Calculated properties

| compound | space group | case | experimental value | method | remark | result |
|---|---|---|---|---|---|---|
| Hf4Al2CN | P-3m1 | (11-20) surface, 6.4 Å film | - | PBEsol | - | vacuum work function 3.34 eV |
| CsLiS | P63/mmc | (11-20) surface, 4.3 Å film | - | HSE06@PBE | - | ionization potential 4.17 eV |
| Cd3S2Se | P3m1 | (11-20) surface, 4.3 Å film | - | PBE | - | electron affinity (EA) 3.89 eV |
| chalcopyrite lithium gallium telluride(1 1 0) | I-42d, No. 122 | 9.1 Å thin film | bulk LiGaTe2 (chalcopyrite, I-42d): band gap = 2.41 eV (single crystal, 298 K) | HSEsol | - | calculated minimum direct energy gap 2.683 eV |
| tantalum titanium carbide Ta7TiC8 | Pmmm, No. 47 | W dopant on a Ta site (W_Ta) (site 3 of 4), 14.3% W substitution | - | LDA | - | electronic DOS in a window of about ±0.4 eV centered on the Fermi energy 0.338 states/eV per atom |
| Fe-Co compound FeCo | - | (110)-oriented slab, about 8 Å thick, with aluminum in place of the outermost cobalt | - | PBEsol | - | electronic DOS in a window of about ±0.2 eV centered on the Fermi energy 0.949 states/eV per atom; electron spin polarization in an energy window around E_F -57.08 %; highest spin moment of any atom 2.551 Bohr magnetons |
| In2GaAlP4 | P3m1 | (11-20) surface, 10.1 Å film | - | r2SCAN+SOC | doubtful: it includes the strain energy of another functional's geometry | γ_surf 0.67 J m⁻² |
| PbGeCTe | P3m1 | - | - | PBE | - | electronic DOS in a window of about ±0.2 eV centered on the Fermi energy 0.240 states/eV per atom; average v_F 12.20 10⁵ m/s |
| CaCu5-type lanthanum pentanickel | - | - | - | LDA | - | electronic DOS in a window of about ±0.4 eV centered on the Fermi energy 1.105 states/eV per atom; electron spin polarization in an energy window around E_F -20.89 %; highest spin moment of any atom 0.263 Bohr magnetons |
| In4AsPO10 | P1 | neutral O vacancy (site 5 of 10), 32-atom cell | - | HSEsol | - | calculated largest gap near E_F 2.432 eV; calculated HOMO-LUMO gap 2.432 eV |
| tin hydride Sn2H | - | 2D form, outermost H replaced by F | - | PBE | - | vacuum work function 6.82 eV |
| AlB2-type zirconium diboride | P6/mmm, No. 191 | - | - | r2SCAN | - | electronic DOS in a window of about ±0.4 eV centered on the Fermi energy 0.091 states/eV per atom |
| Sn3SeTe2 | P-3m1, No. 164 | - | - | PBEsol | - | formation enthalpy -0.34 eV per atom |
| ordered Sn0.2Si0.3Ge0.5 | Cm, No. 8 | neutral Ge vacancy defect (v_Ge) (site 2 of 3), simulation box of 30 atoms | - | r2SCAN+rVV10 | - | calculated HOMO-LUMO gap 0.000 eV |
| cadmium zinc sulfide Cd5ZnS6 | P3m1, No. 156 | neutral S vacancy defect (v_S) (site 3 of 6), simulation box of 48 atoms | - | PBEsol | - | calculated largest gap near E_F 1.196 eV; calculated HOMO-LUMO gap 1.196 eV |
| ordered CdSe0.5Te0.5 | R3m, No. 160 | neutral Te vacancy defect (v_Te), simulation box of 28 atoms | - | PBEsol | - | mean outward NN displacement Δr around the defect -0.400 angstrom; maximum atomic displacement in the host lattice 0.791 angstrom |